When WRh (No. 51) is calculated with HSE06, the density of states within about 0.2 eV of the Fermi level is 0.571 states/eV per atom and the mean Fermi velocity is 6.078 10⁵ m/s.
When Mo2RuRh3Si2 (No. 107) (-2.4% axial strain along [110] at fixed cross-section) is calculated with HSE06, the density of states within about 0.2 eV of the Fermi level is 0.293 states/eV per atom.